Calculated properties

In-Sn-Bi compound InSnBi, (100) slab, approximately 9 Å thick by GGA-PBEsol (remark: doubtful) => average DOS within approximately ±0.2 eV of the Fermi level 0.503 states/eV per atom
InGa2N2As [P3m1] by r²SCAN => average DOS within approximately ±0.2 eV of the Fermi level 0.076 states/eV per atom
AuIn4Sb [R-3m] by GGA-PBEsol => average DOS within approximately ±0.2 eV of the Fermi level 0.415 states/eV per atom
La-In compound La2In [Pnma], (001) facet, t_film = 9.8 Å by TM => average DOS within approximately ±0.2 eV of the Fermi level 1.276 states/eV per atom
scandium bismuth telluride Sc3BiTe2, (001) slab, thickness ≈ 12 Å, indices referred to the ordered cell, Se substituted for the outermost Te by r²SCAN => average DOS within approximately ±0.2 eV of the Fermi level 0.847 states/eV per atom
Mo-Rh compound MoRh2 [Pnma], (001) facet, t_film = 12.3 Å by HSE => average DOS within approximately ±0.2 eV of the Fermi level 0.487 states/eV per atom
scandium copper sulfide Sc2CuS [Cmcm], (001) facet, t_film = 11.2 Å by r²SCAN => average DOS within approximately ±0.2 eV of the Fermi level 0.564 states/eV per atom
Hf3Zr2CN4 [I4/mmm] by HSE => average DOS within approximately ±0.2 eV of the Fermi level 0.233 states/eV per atom
Hf-Co-Pd compound Hf5Co4Pd [P4/mmm], (110) facet, t_film = 8.8 Å by HSE => average DOS within approximately ±0.2 eV of the Fermi level 0.409 states/eV per atom, electron spin polarization in an energy window around EF 18.06 %, largest single-site spin moment (m_max) 1.773 μ_B
Ir-Au-Zn compound Ir2AuZn3 [P4/mmm], (101) facet, t_film = 11.6 Å by DFT-LDA => average DOS within approximately ±0.2 eV of the Fermi level 0.459 states/eV per atom
silver silicide Ag4Si [P-42_1c] by v2-sregTM => average DOS within approximately ±0.2 eV of the Fermi level 0.092 states/eV per atom
Co-Pt compound CoPt8 [I4/mmm], (100) facet, t_film = 12.4 Å by HSE => average DOS within approximately ±0.2 eV of the Fermi level 0.574 states/eV per atom, electron spin polarization in an energy window around EF -14.97 %, largest single-site spin moment (m_max) 2.527 μ_B
Ag-Zn-Sn compound Ag2Zn2Sn [P4/mbm], (100) facet, t_film = 3.9 Å by GGA-PBEsol (remark: doubtful) => average DOS within approximately ±0.2 eV of the Fermi level 0.368 states/eV per atom
Ti-Ni-Cu-Al compound TiNiCuAl, (110) slab, around 8 angstroms thick, outermost aluminum swapped out for iridium by GGA-PBEsol => average DOS within approximately ±0.2 eV of the Fermi level 0.832 states/eV per atom
Ti-Pd-In compound Ti2Pd2In, (100) slab, thickness ≈ 11 Å, indices referred to the ordered cell, Pt substituted for the outermost Pd by HSE (remark: doubtful: the cells may be in different spin or electronic states, so their differences needn't come from the stated change) => average DOS within approximately ±0.2 eV of the Fermi level 0.414 states/eV per atom
Ca-Ru-Ga compound CaRu2Ga3 [Cmcm], (110) facet, t_film = 18.1 Å by GGA-PBEsol => average DOS within approximately ±0.2 eV of the Fermi level 0.605 states/eV per atom
HfTi2O, (100) film, about 9 Å thick (on the ordered crystal's own axes) by mBEEF => average DOS within approximately ±0.2 eV of the Fermi level 0.776 states/eV per atom
U-W compound U2W [I4/mmm] by GGA-PBEsol => average DOS within approximately ±0.2 eV of the Fermi level 2.238 states/eV per atom, ⟨vF⟩ 2.280 10⁵ m/s
HfTiNbPd [P4mm], (110) surface, 4.6 Å film by r2SCAN+D3(BJ)-ATM => average DOS within approximately ±0.2 eV of the Fermi level 1.181 states/eV per atom
Ni-Cu-Al compound Ni4CuAl3 [P4/mmm], (110) facet, t_film = 6.1 Å by r²SCAN => average DOS within approximately ±0.2 eV of the Fermi level 0.534 states/eV per atom
Ti-Pt compound Ti2Pt [I4/mmm], (100) facet, t_film = 9.4 Å by MS-PBEl => average DOS within approximately ±0.2 eV of the Fermi level 0.778 states/eV per atom
Ba2MnO4 [I4/mmm], (100) surface, 9.8 Å film by r²SCAN (remark: not the ground state) => average DOS within approximately ±0.2 eV of the Fermi level 0.176 states/eV per atom, electron spin polarization in an energy window around EF 5.32 %, largest single-site spin moment (m_max) 2.811 μ_B
Cr3Fe3GeAs2 [P-62m] by r²SCAN (remark: doubtful: it relaxed to a cell whose proportions differ from the given one's by over 8%) => average DOS within approximately ±0.2 eV of the Fermi level 0.651 states/eV per atom, electron spin polarization in an energy window around EF -53.57 %, largest single-site spin moment (m_max) 3.148 μ_B
Pt-Ag compound Pt2Ag3 [R-3m] by HSE => average DOS within approximately ±0.2 eV of the Fermi level 0.313 states/eV per atom